Computed values

When a neutral hafnium-site vacancy in C49 HfGe$_2$ (30-atom supercell) is calculated with rev-vdW-DF2, the average DOS within approximately ±0.4 eV of the Fermi level is 0.274 states/eV per atom.

We ran PBEsol on a substitutional arsenic impurity at the silicon site (4-fold site) in ZnIr$_4$Ca$_2$Si$_3$ in P$\bar{4}$m2 (1 out of 9) and found that its average DOS within approximately ±0.4 eV of the Fermi level is 0.368 states/eV per atom.

We ran HISS on a substitutional tantalum impurity at the yttrium site (14-fold site) in Ir$_3$Y$_5$ in P6$_3$/mcm (1 out of 20) and found that its average DOS within approximately ±0.4 eV of the Fermi level is 0.573 states/eV per atom.

When InGaAl2Sb4 in P-42m is calculated with HSE06, the average DOS within approximately ±0.4 eV of the Fermi level is 0.341 states/eV per atom.

We ran HSE06 on a substitutional lead impurity at the gallium site (site 2 of 3) in Ga$_4$Zn$_3$PdSr$_2$ in C222 (1 out of 12) and found that its average DOS within approximately ±0.4 eV of the Fermi level is 0.352 states/eV per atom.

When the neutral scandium self-interstitial in FeScSi in P4/nmm (24-atom supercell) is calculated with HSE06, the average DOS within approximately ±0.4 eV of the Fermi level is 0.449 states/eV per atom.

When a substitutional tellurium impurity at the phosphorus site in ZnNi$_5$P in P4/mmm (1 out of 4) is calculated with r2SCAN, the average DOS within approximately ±0.4 eV of the Fermi level is 0.862 states/eV per atom.

When TiRuAl5 in P4/mmm is calculated with r2SCAN+SOC, the average DOS within approximately ±0.4 eV of the Fermi level is 0.401 states/eV per atom.